Computed values

Calculations on Zn3BPO7 (Cm) with r²SCAN yield a calculated electronic band gap of 3.93 eV.